[r2SCAN+rVV10] C₈H₂₀F₆N₄O₆PRh₂ in P1̄, triclinic: electrons per atom (filled shells, C 2p) = 2.5, band centre from the valence band top (filled shells, C 2p) = -5.71 eV, electrons per atom (filled shells, P 3p) = 0.8, band centre from the valence band top (filled shells, P 3p) = -9.15 eV, electrons per atom (filled shells, O 2p) = 4.8, band centre from the valence band top (filled shells, O 2p) = -4.97 eV
[r2SCAN+rVV10] GeSbTe3 in R3m: volume = 30 Å³/atom